Computed values

orthorhombic Al₂SrBa₂Si₂ in Immm, No. 71; DFT (r2SCAN); elastic tensor component C11: 104 GPa; elastic tensor component C12: 14.7 GPa; elastic tensor component C13: 18.5 GPa; elastic tensor component C22: 64.4 GPa; elastic tensor component C23: 21.0 GPa; elastic tensor component C33: 64.2 GPa
monoclinic GaLa₃O in C2/m, No. 12; r²SCAN+rVV10; elastic tensor component C44: 28.7 GPa; elastic tensor component C55: 18.2 GPa; elastic tensor component C66: 29.0 GPa; elastic tensor component C15: -8.2 GPa; elastic tensor component C25: 1.2 GPa; elastic tensor component C35: -4.6 GPa
orthorhombic SnNb₂Ti₃ in Cmmm, No. 65; DFT (r2SCAN); elastic tensor component C44: 60.4 GPa; elastic tensor component C55: 80.9 GPa; elastic tensor component C66: 53.5 GPa
Sc2NiSi3 in Fmmm; DFT (r2SCAN); elastic tensor component C44: 86.8 GPa; elastic tensor component C55: 65.2 GPa; elastic tensor component C66: 65.0 GPa